{"formula": "In3Ga2PAs4(010) surface", "sg": "Cm", "case": "6.2 Å film", "xc": "optPBE-vdW", "electron affinity [eV]": 4.69}
{"formula": "CaTlTeI", "case": "S substituting for I in a sheet, 1 in 9", "xc": "DFT (PBEsol)", "remark": "doubtful", "electron affinity [eV]": 5.83}
{"formula": "Sb4STe5", "case": "sheet", "xc": "HSE06 hybrid DFT", "electron affinity [eV]": 4.24}
{"formula": "Mg2C", "sg": "Fm-3m", "case": "(110) surface, 3.8 Å film", "xc": "TASK", "electron affinity [eV]": 2.83}
{"formula": "ZnVO3(001) surface", "sg": "Pnma", "case": "7.5 Å film", "xc": "DFT (PBEsol)", "electron affinity [eV]": 4.59}
{"formula": "YInSe3(100) surface", "sg": "P21/m", "case": "7.0 Å film", "xc": "DFT (PBEsol)", "electron affinity [eV]": 3.67}
{"formula": "orthorhombic TlO4Cl(001) surface", "case": "11.2 Å film", "xc": "r²SCAN+rVV10", "electron affinity [eV]": 2.19}
{"formula": "Mg2CdZn2Se5(100) surface", "sg": "I-4m2", "case": "6.2 Å film", "xc": "r2SCAN meta-GGA", "electron affinity [eV]": 3.57}